We ran r²SCAN on CuIn2Ga2Sb2PTe2 (I-4m2) and found that its r2SCAN high-frequency relative permittivity is 14.73.
When Cu2GeTe2S (Cc) is calculated with r²SCAN, the ΔH$_{f}$ is -0.16 eV per atom.